Simulation summary

According to r2SCAN on HSE06 geometries, B on Si's site next to Mg on Si's site in 4H-SiC [P63mc] (4H polytype, charge 0, spin 3/2, on the quasi-cubic site of Si and the quasi-cubic site of Si, about C1 symmetry, nucleus: Si with 4 C at 1.88 to 1.90 Å, 1.88 Å from the atom with the most spin) (remark: the ground state is unsure) has a net spin within the atom's Voronoi cell of 0.004 electrons.
At the rev-vdW-DF2 level, the reaction Al(CH3)3* → Al(CH3)2* + CH3* on Al/Ni-terminated NiAl(110) precovered with 1.2 iPr-amd per nm² (1.64 nm² cell, iPr-amd: N,N'-diisopropylacetamidinate) (remark: this method puts whole depositions too far uphill) shows a reaction energy for separately adsorbed reactants and products of -0.35 eV.
At the PBEsol ΔSCF on r2SCAN+rVV10 geometries level, a C atom (bonded to O and 2 C; one of 2 alike) of intact adsorbed acetylacetone (enol) on aminated monoclinic HfO2(001), with 3.8 bridging NH2 and 3.8 bridging OH per nm² (coverage 0.95 per nm²) (remark: not checked against measurements; the surface is metastable, as it has a lower form; at best metastable, as a reacted form is lower; less sure, as electrons probably drifted into a level that the hole pulls down) shows a C 1s BE shift vs. C bound to O and 2 C in Hacac vapor, r(C–O) 1.25 Å, r(C–C) 1.43–1.50 Å of -0.60 eV.
According to hybrid DFT (HSE06), B on Zn's site in MgZnO2 [Pmc21] (an ordered alloy, with the pure elements as reservoirs) (remark: not checked against measurements) has a formation energy with the Fermi level at midgap of -1.76 eV, an equilibrium charge state for a mid-gap Fermi level of 1 e and a ΔEf(q = +1) with the Fermi energy at the VBM of -3.69 eV.
At the DFT (r2SCAN) level, Cl substituting for Al at the (211) twin boundary in θ-CuAl2 (one solute atom per 0.74 nm²) (remark: not checked against measurements) shows a Rice-Wang change in work of separation per solute atom, solute left in its as-cleaved position (negative if embrittling) of -2.44 eV, a change in work of separation per area, solute retained at the site exposed by cleavage of -0.53 J/m² and a surface binding energy of the solute with respect to a substitutional site in bulk CuAl2, solute left in place on cleavage, negative for binding of -3.13 eV.
According to hybrid DFT (HSE06), an O atom (bonded to 3 Al at 1.74 to 1.85 Å; 2.4 Å from the defect's centre; 3.0 Å into the amorphous Al2O3 from the interface) at an O vacancy (charge 0; 2.0 Å into the amorphous Al2O3 from the interface) in a stack of amorphous ZrO2 on amorphous Al2O3 (remark: one small model of the interface) has an IAO partial charge on O in the ground state of -0.90 e.
According to ωB97M-V/SMD//B3LYP-D4, the Ge-N bond-breaking reaction in wet etching of an oxidized germanium nitride surface (modeled as the cluster GeF3-NH2) by aqueous HF (3 further explicit waters, etchant at 1 mol/L, associative path) (remark: this method missed its lab check) has an electronic energy of the fourth transition state relative to the separated reactants (Ge-N breaks and 3 H transfers) of -72.5 kJ/mol and an electronic energy of the exit-channel complex relative to the separated-reactant asymptote of -170.1 kJ/mol.
At the r2SCAN+rVV10 level, La-substituted polar orthorhombic ZrO2 with La on 6.25% of cation sites, having compensating vacancies on 1.56% and uncompensated vacancies on 3.12% of its O sites (stress-free, one quasi-random Zr30La2O61 cell, uniform polarization reversal with oxygen crossing the cation planes, through Pbcm) (remark: not checked against measurements; an electronic state is unsure) shows a ΔE between final and initial polarization states, E_final − E_initial, with dopants kept on their original sites of 5.4 meV per formula unit and a spontaneous polarization Ps (half the switched charge along c) of 69.1 μC/cm².
At the ωB97M-V//r2SCAN+rVV10 level, the reaction O-H* + Ga(NMe2)3 → O-Ga(NMe2)2* + HNMe2 (first ligand exchange) on hydroxylated β-Ga2O3(010) surface (5.8 terminal OH nm⁻², 5.8 bridging OH nm⁻²) (1.37 nm² cell) (remark: not checked against measurements; a surface atom is also pulled from its site; other bonds change too) shows a net reaction energy including product desorption, from separated reactants to separated products of -1.74 eV and an energy cost of desorbing the gaseous product from the surface of 0.17 eV.
At the r2SCAN+rVV10//rev-vdW-DF2 level, SiH2CH3 adsorbed on a Ni/Si-terminated NiSi(111) slab already carrying 1.3 iPr-amd per nm² (1.54 nm² cell, iPr-amd: N,N'-diisopropylacetamidinate) (remark: the same calculation in rev-vdW-DF2 missed its lab check on clean surfaces) shows a formation energy referenced to gas-phase CH4, SiH4 and H2 of -0.69 eV.
At the DFT (r2SCAN) level, Sn on P's site in zinc-blende AlP [F-43m] (charge +1, 2 unpaired electrons) (remark: rough, as its electronic state depends on the k-points) shows an on-site force constant of Sn along the softest direction of 4.7 eV/Å², an on-site IFC of Sn (intermediate axis) of 4.7 eV/Å² and an on-site spring constant k_max of tin in the direction of greatest stiffness of 11.1 eV/Å².
According to DFT (r2SCAN), a defect pair of scandium on the aluminum site and carbon on the nitrogen site (ScAl–CN) in AlN (in its lowest form at each charge) (remark: the pair may not be bound; not checked against measurements) has an E(0/-) - E_VBM of 1.69 eV, a pressure derivative of the (0/-1) level position above the valence-band maximum of 4 meV/GPa and a d[EC − ε(0/-1)]/dP of 38 meV/GPa.
At the ωB97M-V/SMD//B3LYP-D4 level, the aqueous cleavage of the Ge-Ge bond of Ge(GeH3)(OH)2-GeH3 (a cluster model of germanium) by HF (6 further explicit waters, etchant at 1 mol/L, associative path) (remark: this method missed its lab check; ωB97M-V's barriers for Ge and SiGe are far above those from measured etch rates) shows an effective activation Gibbs energy at 25 °C (maximum rise above the lowest preceding minimum, reactants included) of 125.0 kJ/mol, a log10 of the pseudo-first-order Eyring rate constant per bond in s⁻¹ at 25 °C and 1 mol/L etchant of -9.1 and a base-10 logarithm of the second-order rate constant per bond in L/(mol·s) from the Eyring equation at 25 °C and infinite dilution of -9.1.
At the BEEF-vdW on rev-vdW-DF2 geometries level, an ordered monolayer of the sulfonic acid C8H18O3S (R-SO3H → RSO3* + H*, R = octyl, H* on a surface anion) on (001) face of bare monoclinic ZrO2 (2.48 molecules per nm², 2 per cell) (remark: this kind of calculation missed its lab check; such changes were mostly too negative; the surface may rebuild to a lower form; includes a rearrangement of the surface) shows a ΔΦ (vacuum level shift, no band bending) of -0.97 eV.
According to HSE06-D3//r2SCAN+rVV10, RuO4 on a Ge(100)-(2×1) slab whose dimer atoms each carry one H (coverage 0.78 per nm², intact) (remark: not checked against measurements; the gap nearly closes, so it's sensitive to the cell and method; at best metastable, as a reacted form is lower in r2SCAN+rVV10) has an adsorption energy, defined as E(adsorbate/surface) − E(surface) − E(free adsorbate) of -0.55 eV.
According to r2SCAN+rVV10, GaN(10-10) terminated by one NH2 per top Ga and one H per top N, after NH2→Cl substitution of 6.1 per nm² (0.99 nm² cell) has a back-bond scission count per cell of 0.
At the r2SCAN+rVV10 level, a wurtzite Al0.67Sc0.33N(0001) film sandwiched between two Al(111) electrodes under short-circuit boundary conditions (8 cation planes thick, ordered alloy with zigzag chains of the rarer cation, fcc Al strained to fit the film, abrupt single-domain model, polarized from bottom to top, with one N vacancy in the layer of cation plane 6 from the bottom, one per 55 Å², neutral cell) (remark: not checked against measurements; an electrode reconstructed) shows a formation energy of a vacancy with respect to N2 at 0 K, without correction of 4.90 eV, a number of electrons accepted from the defect by the atoms of the bottom electrode itself, from Bader charge analysis of 0.19 and an excess Bader electron count due to the defect, summed over the top electrode's own atoms of 0.12.
At the PBEsol on HSE06 geometries level, interstitial H (charge +1; 1.1 Å into the amorphous SiO2 from the interface at the Si face (0001) of 4H-SiC; nearest its centre are H at 0.0 Å, C at 1.1 Å and H at 1.8 Å) in a stack of 4H-SiC substrate with its polar faces covered by nitrided SiO2 (remark: atoms' shifts narrowly missed their lab check; one small model of the interface) shows a defect-induced C 1s core-level binding-energy shift without final-state effects, for an individual atom 1.1 Å from the defect centre of -0.07 eV, a defect-induced O 1s core-level binding-energy shift without final-state effects, for an individual atom 2.4 Å from the defect centre of 0.63 eV, a mean defect-induced chemical shift of the silicon 2p binding energy (initial state, 2 atoms at 2.5 Å from the defect centre) of 0.58 eV, a defect-induced C 1s core-level binding-energy shift without final-state effects, for an individual atom 2.7 Å from the defect centre of 1.59 eV, a defect-induced Si 2p core-level binding-energy shift without final-state effects, for an individual atom 2.8 Å from the defect centre of 1.09 eV and a defect-induced Si 2p core-level binding-energy shift without final-state effects, for an individual atom 3.1 Å from the defect centre of 0.41 eV.
According to PBEsol on r2SCAN geometries, one impact of a neutral 5 eV O atom on clean Ru(0001) (incident along the normal, on a line that passes 0.77 Å from Ru at the top and 1.30 Å from Ru 2.0 Å below the top, slab at 0 K, at the moment of the greatest force on the projectile) (remark: not checked against measurements; one trajectory, not a mean) has a potential energy with respect to the substrate at rest and the projectile at infinite separation of 1.50 eV.
According to RPBE//rev-vdW-DF2, the reaction Sc(MeCp)3* → Sc(MeCp)2* + (MeCp)* on Al/Sc-terminated Al3Sc(111) precovered with 6.9 H per nm² (2.03 nm² cell) (remark: the surface itself rearranges; the barrier may be too high, as the path starts above the reactants' lowest state; the search may have missed a lower arrangement of the layer; no saddle was found on the path; the reactant is unbound in this method, so this means little) has a maximum energy along the proposed reaction path, relative to the adsorbed reactant of 0.68 eV.
According to DFT (r2SCAN), nitrogen trapped by the oxygen vacancy in RuO2 [No. 136] (N next to 3 Ru, including the vacancy's formation, N taken from N2 gas, removed O referred to the pure element) (remark: not checked against measurements; run without spin, though r2SCAN would give the crystal moments) has an energy of solution ΔE_sol (ZPE not included) of 2.48 eV and a heat of solution with zero-point correction of 2.51 eV.
According to ωB97X-D3(BJ), the bimolecular gas-phase exchange WH3F3 + SiH4 → WH4F2 + SiH3F has a R_W–F (reacting bond in reactant 1) of 1.82 angstrom, a Mayer bond order of the first reactant's reacting tungsten–fluorine bond of 1.13, a Hirshfeld charge of W in the first reactant of 0.69 e, a length of the reacting Si–H bond in the second reactant of 1.48 angstrom, a Mayer bond index for the Si-H bond that reacts in the second reactant of 0.96 and a net atomic charge of Si in the second reactant from Hirshfeld analysis of 0.29 e.
At the r2SCAN+rVV10 level, one triplet O2 molecule in a-SnO2 (at one cell's bottleneck, in a ring of 6 Sn and 6 O atoms, centred 1.28 Å from the nearest atom of the undisturbed glass, closest contact O to O 2.15 Å) (remark: not checked against measurements; a learned potential made the glass; bonds of the glass change; the search can miss sites where the gas takes an electron or reacts; a lower path may be missing; the top is approximate, as no saddle converged) shows an Ea for permeation (highest transition state on the easiest route through the glass vs. the free gas) of 4.11 eV, a diffusion activation energy ED (maximum along the most favourable pathway through the glass, measured from the most stable site) of 2.45 eV and a ZPE correction to the activation energy of permeation of 0.07 eV.
At the optB88-vdW//rev-vdW-DF2 level, a layer of adsorbed AlCl on Al-terminated D0₂₃-ZrAl3(110) (1.47 nm² cell) (remark: not checked against measurements) shows a mean energy of adsorption per adsorbed species at 9.5 nm⁻² (more negative = stronger binding, zero = unbound) of -1.81 eV.
According to HSE06 on r2SCAN geometries, a Ga atom (bonded to 6 O; 3.65 Å from the defect) at interstitial H (charge +1; as a hydroxyl; nearest metals Ga at 2.5 Å, Ga at 2.6 Å, Ga at 2.6 Å, Ga at 3.1 Å and Ga at 3.2 Å) in amorphous In-Ga-Zn oxide (In:Ga:Zn = 1:4:1) (remark: such values missed their lab check; a learned potential made the glass) has a C_Q (e²qQ/h) of ⁷¹Ga of 13.8 MHz.
According to HSE06 on r2SCAN geometries, α-Ga2O3 (R-3c) with F on 4.17% of the O sites (2.6×10²¹ cm⁻³) (periodic array of neutral dopants, at the undoped r2SCAN lattice, no spin-orbit coupling) (remark: not checked against measurements) has a Fermi energy measured from the bottom of the conduction band of 1.908 eV.
According to DFT (PBEsol), ZnO [No. 186] (wurtzite structure, under a constant hydrostatic pressure of 8 GPa, in tension along [2-1-10], other stresses relaxed, stress and strain counted from the hydrostatic state) has a true tensile stress σ at ε = 14.2% of 10.5 GPa, a true tensile stress σ at ε = 14.6% of 10.6 GPa, a true tensile stress σ at ε = 15% of 10.6 GPa, a true tensile stress σ at ε = 15.3% of 10.5 GPa, a true tensile stress σ at ε = 15.6% of 10.2 GPa and a true tensile stress σ at ε = 16.2% of 9.76 GPa.
At the TASK on r2SCAN+rVV10 geometries level, an MFM capacitor of tetragonal (P4mm) PbZr0.5Ti0.5O3 (001) with its TiN(001) top and bottom electrodes shorted (17 cation planes thick, ending in PbO, ordered alloy, rock-salt TiN strained to fit the film, abrupt single-domain model) (remark: the same calculation in r2SCAN+rVV10 missed its lab check; the electrode is strained by up to 5.5%; sensitive to spin; a band edge is near the Fermi level in r2SCAN+rVV10, so carriers may spill into the film; electrons in the film probably pin an interface's barrier; includes any change in the interface's bonding) shows an electron barrier change ΔΦn upon polarization switching (away from the electrode minus toward it) of -0.80 eV.
According to DFT (r2SCAN), As on C's site next to N on C's site in C [Fd-3m] (charge +1, Cs symmetry, atom: the defect's N, with 2 C and 1 As as neighbours) has an on-site force constant along the stiffest axis (all other atoms fixed) of 58.5 eV/Å², an on-site IFC (intermediate axis, other atoms fixed) of 46.9 eV/Å² and a self-force constant along the softest principal axis with the rest of the lattice frozen of 24.1 eV/Å².
At the DFT (r2SCAN) level, a Ga atom (bonded to 5 O; 3.32 Å from the defect) at an O vacancy holding one H (charge -1; as H on metal; the missing O was bonded to 2 In and 1 Ga; nearest metals Ga at 1.7 Å, In at 1.8 Å, In at 2.2 Å, Ga at 3.1 Å and Ga at 3.4 Å) in a-In–Ga–Zn–O with cation ratio In:Ga:Zn = 3:2:1 (remark: not checked against measurements; a learned potential made the glass; it may ionize in a larger cell; metals trap two of the electrons, and in HSE06 such forms are almost never as stable as charge +1; without the cell's charged background, about 0.2 eV higher per unit of positive charge; with the core hole its sign may differ) shows a ΔEB(Ga 1s, initial state) with respect to the pristine-film Ga average of 0.07 eV and a defect-induced initial-state shift in the Ga 1s binding energy of the same atom of -0.05 eV.
At the r2SCAN+rVV10 on rescaled rev-vdW-DF2 geometries level, Al/Rh-terminated RhAl(110) with one outermost Al atom replaced by Pd (remark: the same calculation in rev-vdW-DF2 missed its lab check on pure metals) shows an E_sub (Pd replacing Al, solid Pd and Al as references) of 2.10 eV and a seg. energy (ref. like site at depth 4.3 Å, negative favors this site) of -0.68 eV.
At the PBE0-D3(BJ)//ωB97X-D3(BJ) level, the reactant complex of the gas-phase abstraction Ru(cod)(CO)3 + NH2 → Ru(cyclo[CH2CH2CHCHCH2CHCHCH])(CO)3 + NH3 (doublet; cod: 1,5-cyclooctadiene) (remark: not checked against measurements) shows a H − H(separated reactants) at 298 K of -11.0 kJ/mol.